Calculated properties

| formula | symmetry | theory | remark | energy of mixing from Mo2OsTe4 and W2OsTe4 in the P-1 structure [meV/atom] |
|---|---|---|---|---|
| MoWOsTe4 | P-1, No. 2 | DFT (PBEsol) | - | -2.176 |
| MoW3Os2Te8 | P1, No. 1 | CAM-B3LYP | doubtful: it includes the strain energy of another functional's geometry | -2.626 |